Computed values

[r2SCAN+rVV10] C on Se's site beside C on Se's site across the layer in free-standing monolayer 2H-WSe2 (remark: not checked against measurements): E_bind (energy cost of separating the pair) for neutral defects = 0.21 eV
[r2SCAN+rVV10] initially clean MgO(100) after S-for-O substitution at 0.7 nm⁻², reaction O(surface) + H2S(g) → S(surface) + H2O(g), surface area of 1.41 nm² per cell (remark: not checked against measurements): mean differential reaction energy over the range from zero to this coverage = 0.15 eV
[HISS] V_O–N complex near the a-Al₂O₃/a-InGaZn₄O₇ interface, distance from interface 1 into the amorphous InGaZn₄O₇: 2.2 Å (remark: one site in one model; shallow levels aren't counted; the defect moves or rebonds away from this site; includes a wider rearrangement of the stack; a more oxidized form may be more stable): energetically favored charge state with the Fermi level at the top of the valence band of amorphous InGaZn₄O₇ = 5 e
[B3LYP-D4/C-PCM] aqueous oxidation of the Si-Ge bond of Si(OH)-Ge at a corner of a ten-atom cage cut from silicon and capped with H, as on a (111) face, with Si elsewhere (a cluster model of SiGe) by peracetic acid, 1 M etchant, +3 explicit H2O, multi-step oxidation (remark: this method missed its lab check; ωB97M-V's barriers for Ge and SiGe are far above those from measured etch rates): free energy rise between the two structures that determine the ωB97M-V barrier (25 °C) = 82.6 kJ/mol